Computed values

Calculations on a neutral Sb-on-Te antisite (site 8 of 9) in a sheet of Sc2Bi2Sb2Te9 (30-atom cell, from the pure elements) with r2SCAN meta-GGA yield a formation energy of 1.05 eV. With r2SCAN meta-GGA, we obtain for S substituting for N in Hf4BN2 (space group Cmcm) (1 in 12) (remark: doubtful: two programs disagree under PBEsol) a substitution energy of 1.87 eV. With r2SCAN+rVV10, we obtain for NaHg5S6 (space group P1, #1) (far pair) a shortest distance between the two Na atoms of 5.555 Å. With r2SCAN meta-GGA, we obtain for the (110) surface of ZrTa2Nb3 (space group P4/mmm) (7.0 Å film) a work function of 4.65 eV. With HSE06 hybrid DFT, we obtain for Au2Zn3(100) (space group Fdd2, #43) (9.2 Å film) a work function of 4.67 eV. With DFT (PBEsol), we obtain for Na2LaTcN4 (space group C2) a volume of 17.2 Å³/atom. Calculations on RbSb(010) (space group P2_1/c, #14) (17.9 Å film) with HSE06 hybrid DFT yield a calculated band gap of 0.00 eV. Experiment gives bulk RbSb (P212121) a band gap of 0.88 eV. Calculations on a neutral vacancy on the P sublattice (3-fold site) in La2Ni3P4 (space group P-4m2, #115) (36-atom cell, from the pure elements) with HSE06 hybrid DFT (remark: doubtful: it includes the strain energy of another functional's geometry) yield a formation energy of 1.99 eV. Calculations on Ta2WCo9(0001) (space group P-3m1, #164) (6.2 Å film) with DFT (PBEsol) yield a mean distance to the nearest neighbour of 2.481 Å, a distance between the film's outermost nuclei of 4.065 Å and a shortest distance between two atoms of 2.476 Å. Calculations on Zr5Al2Sb (space group Fmmm) with r2SCAN meta-GGA yield a lattice constant a of 10.38 Å, a lattice constant b of 10.38 Å and a lattice constant c of 12.57 Å. Calculations on a neutral vacancy on the Ir sublattice in Zr4IrPt (space group P4/mcc, #124) (24-atom cell, from the pure elements) with MACE-MPA-0 (machine-learned potential) yield a formation energy of 3.17 eV. Calculations on a Ge dopant on an Al site in MgAl2O4 spinel (space group Fd-3m, #227) (1 in 16) with MACE-MPA-0 (machine-learned potential) yield a substitution energy of 4.78 eV. Calculations on a neutral Ru-on-Ta antisite in TaRuNi4 (space group F-43m, #216) (24-atom cell) with DFT (PBEsol) yield a density of states within about 0.4 eV of the Fermi level of 1.288 states/eV per atom, a spin polarisation near the Fermi level of -12.03 %, a net spin moment of the cell of 6.177 μB and a largest spin moment on one atom of 0.367 μB. With DFT-LDA, we obtain for Pd3S2(10-11) (space group R32, #155) (8.7 Å film) (remark: doubtful: it includes the strain energy of another functional's geometry) a surface energy of 0.79 J/m2. With DFT (PBEsol), we obtain for YTiNbIr2 (space group I-4m2, #119) an elastic constant C33 of 243.2 GPa, an elastic constant C44 of 42.69 GPa, a Poisson's ratio (Hill average) of 0.364, a longitudinal speed of sound in a polycrystal of 4.750 km/s, a transverse speed of sound in a polycrystal of 2.193 km/s and an elastic Debye temperature of 273.7 K. With optB86b-vdW, we obtain for a neutral vacancy on the Si sublattice in Nb2PtSi2 (space group P4/mbm, #127) (30-atom cell, from the pure elements) (remark: doubtful: it includes the strain energy of another functional's geometry) a formation energy of 1.64 eV. Calculations on MoCo3Ni4(100) (space group I4/mmm, #139) (5.2 Å film) with HSE06 hybrid DFT yield a calculated band gap of 0.00 eV. Calculations on SrNi2Ga2 (space group P4/nmm, #129) with SevenNet-l3i5 (machine-learned potential) yield a volume of 18.3 Å³/atom. With r2SCAN meta-GGA, we obtain for La2Pt4AlGe3 (space group P-4m2, #115) a density of states within about 0.4 eV of the Fermi level of 0.519 states/eV per atom. Calculations on La3AgO6 (space group P2/m) with r2SCAN meta-GGA (remark: doubtful) yield a mean electron effective mass of 1.59 m_e. With r2SCAN meta-GGA, we obtain for a Rh dopant on a Nb site in C15 NbCo2 (space group Fd-3m, #227) (1 in 8) a spin polarisation near the Fermi level of -15.42 % and a largest spin moment on one atom of 1.864 μB. Calculations on VMo11 (space group Immm, #71) with PET-MAD-S 1.6 (machine-learned potential) yield a shear modulus (Hill average) of 101.2 GPa, a Young's modulus (Hill average) of 254.3 GPa, a Poisson's ratio (Hill average) of 0.257, a longitudinal speed of sound in a polycrystal of 5.602 km/s, a transverse speed of sound in a polycrystal of 3.205 km/s and an elastic Debye temperature of 424.8 K. With DFT (PBEsol), we obtain for the (101) surface of Ba2La4As3N2 (space group I4/mmm) (4.8 Å film) a surface energy of 0.61 J/m2. Calculations on a neutral Ba vacancy (12-fold site) in Ba3Rh2O7 (space group I4/mmm) (24-atom cell, from the pure elements) with SevenNet-0 (machine-learned potential) yield a formation energy of 6.66 eV. Calculations on a neutral Ge-on-Ti antisite in HfTiGe (space group P4/nmm, #129) (24-atom cell) with HISS yield a density of states within about 0.4 eV of the Fermi level of 0.422 states/eV per atom. With DFT (PBEsol), we obtain for an Ag dopant on an Ir site (14-fold site) in RuIr2NiAl4 (space group P4mm, #99) (1 in 8) a substitution energy of 2.20 eV. With HSEsol, we obtain for alpha-RuP4 a calculated smallest direct gap of 1.580 eV. Experiment gives RuP4 (P21/c) a band gap of 0.38 eV (r, CdP4 type, powder, 300 to 500 K, thermal gap, twice the resistivity activation energy, resistivity vs temperature). Calculations on Zr3C2 (space group Immm, #71) with HSE06 hybrid DFT yield a calculated band gap of 0.00 eV. Calculations on LaRhIn (space group P-62m, #189) with PET-OMat-S (machine-learned potential) yield a formation energy of -0.72 eV/atom. Calculations on a (11-20)-oriented slab of CsReCl6 (about 14 Å thick (on the ordered crystal's own axes), with I for the outermost Cl) with r2SCAN meta-GGA yield a calculated band gap of 0.00 eV. With DFT-LDA, we obtain for a neutral S interstitial in Hf3ZrS7Te (space group Pm) (24-atom cell, from the pure elements) (remark: doubtful: it includes the strain energy of another functional's geometry) a formation energy of 0.15 eV. Calculations on Y4IrTe3 (space group Cmmm) with GAM yield a density of states within about 0.4 eV of the Fermi level of 0.593 states/eV per atom.